LiYSF2 in Cmcm | r2SCAN | magnetization M: 0.00 Bohr magnetons per atom